Simulation summary

| formula | space group | system | functional | result |
|---|---|---|---|---|
| zinc-blende indium(III) phosphide | F-43m, no. 216 | +2.4% shear strain between [110] and [001] | GFN1-xTB (tight binding) | strain energy per atom 1.566 meV atom⁻¹; shear stress 0.800 GPa |
| rutile lead(IV) oxide | - | +1.5% uniaxial strain along [100], other dimensions held | r²SCAN | strain energy per atom 1.499 meV atom⁻¹; uniaxial tensile stress (negative in compression) 2.253 GPa |
| Mg2ZnN2 | I4/mmm | +2% uniaxial strain along [100], other dimensions held | r²SCAN | strain energy per atom 3.588 meV atom⁻¹; uniaxial tensile stress (negative in compression) 4.947 GPa |
| orthorhombic CsRbSbF5 | Amm2, no. 38 | +1.6% biaxial strain in the (100) plane, other dimensions held | GGA-PBEsol | strain energy per atom 1.117 meV atom⁻¹; average of the two in-plane principal stresses (tension taken as positive) 0.521 GPa |
| AcSCl | F-43m | -0.5% biaxial strain in the (111) plane | r²SCAN | strain energy per atom 0.340 meV atom⁻¹; average of the two in-plane principal stresses (tension taken as positive) -0.374 GPa |
| monoclinic Cs2MoO2S2 | C2/c, no. 15 | -3.6% biaxial strain in the (001) plane | r²SCAN | strain energy per atom 8.395 meV atom⁻¹; average of the two in-plane principal stresses (tension taken as positive) -1.345 GPa |
| rhombohedral graphite (carbon) | R-3m, no. 166 | -2.4% biaxial strain in the (0001) plane, other dimensions held | DFT-LDA | strain energy per atom 43.36 meV atom⁻¹; average of the two in-plane principal stresses (tension taken as positive) -35.22 GPa |
| tetragonal Al3As2Sb | I-4m2, no. 119 | -1.5% biaxial strain in the (001) plane | r²SCAN | strain energy per atom 3.887 meV atom⁻¹; average of the two in-plane principal stresses (tension taken as positive) -1.690 GPa |
| tetragonal AgHg2GaTe4 | I-42m, no. 121 | +2.4% biaxial strain in the (001) plane | PET-OMAD-S+D3(BJ) (machine-learned potential) | strain energy per atom 3.809 meV atom⁻¹; average of the two in-plane principal stresses (tension taken as positive) 0.762 GPa |
| tetragonal MoCr7 | I4/mmm, no. 139 | +2% biaxial strain in the (001) plane | MACE-MPA-0 (machine-learned potential) | strain energy per atom 15.89 meV atom⁻¹; average of the two in-plane principal stresses (tension taken as positive) 9.923 GPa |
| tetragonal Cd3SnSe4 | I-42m, no. 121 | -1% uniaxial strain along [100] | MACE-MPA-0 (machine-learned potential) | strain energy per atom 0.126 meV atom⁻¹; uniaxial tensile stress (negative in compression) -0.121 GPa |
| orthorhombic titanium diselenide (TiSe2) | Pbcn, no. 60 | -1.6% biaxial strain in the (001) plane | GGA-PBEsol | strain energy per atom 4.524 meV atom⁻¹; average of the two in-plane principal stresses (tension taken as positive) -2.212 GPa |